DFT results

Mo3GaC2 (P63/mmc) | HISS | mean density of states in a window of roughly ±0.4 eV centred on E_F: 0.523 states/eV per atom
intermetallic Fe₅Pb (P4/mmm), spins antiparallel between neighbouring (110) planes | PBEsol+SOC | mean density of states in a window of roughly ±0.4 eV centred on E_F: 1.401 states/eV per atom | maximum site-projected spin moment: 2.085 Bohr magnetons | largest single-atom μ_orb (magnitude): 0.091 Bohr magnetons | energy relative to the ferromagnetically initialized state: 173.2 meV per Fe atom
Zr₅BSn₃ (P6₃/mcm) | rMS-RPBEl | mean density of states in a window of roughly ±0.4 eV centred on E_F: 0.578 states/eV per atom
intermetallic Sc₈Fe₃RuPd₄ (I4/mmm), -0.5% [001] uniaxial strain | r²SCAN | mean density of states in a window of roughly ±0.4 eV centred on E_F: 0.322 states/eV per atom | strain energy per atom: 0.292 meV/atom | uniaxial stress (tension positive): -0.909 GPa
NbW3Se7Te (P3m1), +3% uniaxial strain along [1-100] | HSE06+D3(BJ) | mean density of states in a window of roughly ±0.4 eV centred on E_F: 0.195 states/eV per atom | strain energy per atom: 7.410 meV/atom | uniaxial stress (tension positive): 4.763 GPa
TaPt₃Se₈ (tantalum platinum selenide) (C2/m), +0.8% [001] uniaxial strain | LDA | mean density of states in a window of roughly ±0.4 eV centred on E_F: 0.312 states/eV per atom
niobium dioxide (NbO₂) (C2/m) | LDA | mean density of states in a window of roughly ±0.4 eV centred on E_F: 0.321 states/eV per atom | relative energy vs. the I41/a polymorph: 66.37 meV/atom
TiNbMo₂S₈ (titanium niobium molybdenum sulfide) (P6̄m2) | r2SCAN+D3(BJ) | mean density of states in a window of roughly ±0.4 eV centred on E_F: 0.309 states/eV per atom